Simulation summary

fcc-Cu(111)/S/fcc-Cu(111) with an interfacial S areal density of 7.5 nm⁻², listed from the bottom up, close-packed rows parallel, the two leads twinned | r²SCAN (remark: an idealized interface; a lower structure may exist) | average Bader charge of S atoms in the interlayer -0.77 e | nearest-neighbour S–Cu spacing (minimum) 2.29 Å